DFT results

LaPtGe2Sn in No. 107 by SevenNet-l3i5 (machine-learned potential) => lowest optical phonon at the zone centre (negative if imaginary) 28.37 cm⁻¹